First-principles data

At the r2SCAN level, Ga2AgAsTe2 in I-4m2 shows an average distance from each atom to its closest neighbor of 2.588 Å, a cell parameter a of 4.195 Å, a c lattice constant of 19.00 Å and an average nearest-neighbor distance at the 4-coordinate Ga site of 2.567 Å.